Calculated properties

Calculations on TiTa$_3$Cr$_8$ [P3m1] with r²SCAN yield an absorption cross section per unit volume of a small sphere in water from 400 to 700 nm of 7.8 μm²/μm³ and an absorption cross section per unit volume of a small sphere in water from 700 to 1350 nm of 2.9 μm²/μm³.
Calculations on Hf$_2$NiIr [P2$_1$/m] with r²SCAN yield an absorption cross section per unit volume of a small sphere in water from 400 to 700 nm of 15 μm²/μm³ and an absorption cross section per unit volume of a small sphere in water from 700 to 1350 nm of 4.8 μm²/μm³.